AlN(0001) surface (3/4 ML NH2 + 1/4 ML NH3 atop Al) bearing N-MoCl4* formed from N-H* and MoCl5 with release of HCl, reaction MoCl4* + H2 → MoHCl3* + HCl, 1.00 nm² cell
functional: optB88-vdW//r2SCAN+rVV10
remark: not checked against measurements; the polar slab has an unscreened field; the precursor's own reaction is doubtful
reaction barrier from the adsorbed state: 1.29 eV
E_TS − E(separated reactants): 1.27 eV
ΔE_rxn (separated reactants → adsorbed products): 0.65 eV
ΔE_r for non-interacting reactants going to non-interacting products: 1.13 eV
E_des of the gaseous product: 0.48 eV

GaN, Ca_Ga–Li_Ga complex, charge -2, Cs symmetry, local vibrational mode: the 2nd highest of 5 found about its light atoms, mainly a stretch of N-Li, in a phonon gap
functional: r2SCAN
remark: the defect has a further local mode, which wasn't calculated; further local modes may be missing
normalized kinetic energy distribution (KED) weight in the mode for a neighboring N atom 2.04 Å away from the defect's Li: 0.44
kinetic energy distribution (KED) fraction for the Li atom in the defect: 0.39
kinetic energy fraction of the mode localized on a Ca atom near the defect: 0.04
angle of the mode eigenvector to the crystallographic c axis at the defect's lithium atom: 9 deg

a-In-Zn-O (cation ratio In:Zn = 1:5), Zn atom (bonded to 4 O; 3.86 Å from the defect) at interstitial H (charge -1; as H on metal; nearest metals Zn at 1.7 Å, Zn at 1.9 Å, Zn at 2.3 Å, Zn at 2.6 Å and Zn at 3.1 Å)
functional: r2SCAN
remark: such values missed their lab check; a learned potential made the glass; usually not the lowest form at this charge
⁶⁷Zn C_Q: 29.1 MHz
quadrupolar asymmetry: 0.18

gaseous TaI5, name: tantalum pentaiodide
functional: binary-encounter-Bethe (BEB) theory on Hartree-Fock orbitals with an ωB97M-V threshold
remark: not checked against measurements; its ionization threshold is unsure; Hartree-Fock's electronic state may differ from DFT's
Maxwellian-averaged ionization rate coefficient at an electron temperature of 2 eV: 1.7e-15 m³/s
Maxwellian-averaged ionization rate coefficient at an electron temperature of 3 eV: 1.2e-14 m³/s
Maxwellian-averaged ionization rate coefficient at an electron temperature of 5 eV: 6.3e-14 m³/s
Maxwellian-averaged ionization rate coefficient at an electron temperature of 10 eV: 2.7e-13 m³/s